Simulation summary

* 4H-silicon carbide, Be atom occupying a C lattice site, 4H polytype, quasi-cubic (k) C site, charge +4, Be relaxed off the site, like an interstitial beside a vacancy: DFT (r2SCAN) Be self-force constant along the softest principal axis 8.6 eV/Å², on-site IFC of Be (intermediate axis) 12.6 eV/Å², on-site force constant of Be along the stiffest direction 12.9 eV/Å²